Computed values

Crystal & Functional & Remark & E$_{a}$ relative to separately adsorbed reactants [eV] \\
\hline
*CCH$_{2}$CH$_{2}$CH(O)CHC + *O → *CCH$_{2}$CHCH(O)CHC + *OH on Ru(0001) & rev-vdW-DF2 & this method missed its lab check & 2.23 \\
*MoO$_{2}$Cl$_{2}$ + *Al → *MoO$_{2}$Cl + *AlCl on Mo(110) & rev-vdW-DF2 & this method missed its lab check; the barrier may be too low, as DFT didn't follow the whole path & 0.76 \\